Calculations on CuInF4 (space group C2/m) with PET-MAD-S 1.6 (machine-learned potential) yield a lowest optical phonon at the zone centre (negative if imaginary) of 12.75 cm⁻¹. With PET-OMat-S (machine-learned potential), we obtain for In2Ga3As4Sb (space group Cm) a lowest optical phonon at the zone centre (negative if imaginary) of 48.19 cm⁻¹.